Computed values

## O6Pb2TaY (space group #12)
r2SCAN results
mean atomic volume: 14.4 Å3/atom

## Hf4Mn3Rh (space group #10)
r2SCAN results
bulk modulus B: 108 GPa

## MoTe4Ti4 (space group #87)
r2SCAN results
Ti-3d N(EF) per eV per Ti atom: 0.41
Mo-4d N(EF) per eV per Mo atom: 0.084
Te-5s N(EF) per eV per Te atom: 0.001
Te-5p N(EF) per eV per Te atom: 0.054

## GeLa (space group #63)
r2SCAN results
main component Vzz of the EFG tensor at La: -3.38 ×10²¹ V/m²
η of the EFG at La: 0.93
magnitude of e²qQ/h at the La site: 16.8 MHz
highest La NQR frequency: 3.27 MHz
main component Vzz of the EFG tensor at Ge: -10.9 ×10²¹ V/m²
η of the EFG at Ge: 0.47